DFT results

Q: What does HISS give for intermetallic PtAl (space group C2/m) (remark: doubtful: it includes the strain energy of another functional's geometry)?
A: The total energy with respect to the P213 structure is 80.24 meV atom⁻¹.